DFT results

Crystal	Space group	Case	Functional	Result
ordered SrZr<sub>0.5</sub>Hf<sub>0.5</sub>O<sub>3</sub>	Pmm2	constrained to the Sr<sub>2</sub>ZrTiO<sub>6</sub> lattice	PBEsol	electron band mass 0.57 mₑ
TiNbN<sub>2</sub>	P-6m2	-	rSCAN	atomic volume 10.1 Å3/atom
AlInSc<sub>4</sub>N<sub>6</sub>	Cm	-	WC	electron band mass 0.39 mₑ
SrAl2ZrO6	P4/mmm	-	GW (G₀W₀@PBE)	calculated lowest direct bandgap 3.830 eV